Calculated properties

We ran evGW0@PBEsol on CuAgAs2O4 [P1] and found that its calculated lowest direct band-gap energy E_dir is 3.836 eV.
When C8H7BrO2Ru [P-1] (external pressure of 4 GPa) is calculated with GW (G₀W₀@r2SCAN), the calculated lowest direct band-gap energy E_dir is 4.583 eV.